r2SCAN predicts that the (001) surface plane of In₄IrLa in No. 51 (d_slab = 14.9 Å) has a DOS near E_F (about ±0.2 eV) of 0.399 states/eV per atom.

PBEsol gives Na substituting for Sr in TiSc₂SrO₆ in No. 31 (substitution level 1/4) a total magnetic moment per cell of 1 Bohr magnetons and a largest local magnetic moment (spin contribution) of 0.324 Bohr magnetons.

vdW-DF-C09 predicts that the (100) surface of Hf2PdCu2 in P4/mbm (13.6 Å film) has a work function of 3.46 eV.

PBEsol predicts that neutral antisite Al on the C sublattice in Al₂C in No. 194 (54-atom host supercell) has a DOS near E_F (about ±0.4 eV) of 0.179 states/eV per atom.

PET-MAD-S 1.6 (machine-learned potential) gives neutral antisite Se on the Te sublattice in Zr₃SSe₄Te in No. 156 (36-atom supercell, referenced to the pure elements) (remark: doubtful: it includes the strain energy of another functional's geometry) a formation energy E_f of -0.78 eV.

PBEsol predicts that Zn substituting for B (4-fold site) in KB3H8 in P21/m (16.7% Zn) has a calculated largest energy gap near the Fermi level of 3.618 eV and a calculated gap between the highest occupied and lowest unoccupied levels of 0.471 eV.

LDA predicts that NiCo₃Se₈ in No. 12 has a calculated bandgap of 0.00 eV.

r2SCAN predicts that Ta4Pt5Zn in P4/mmm has a DOS near E_F (about ±0.4 eV) of 0.467 states/eV per atom.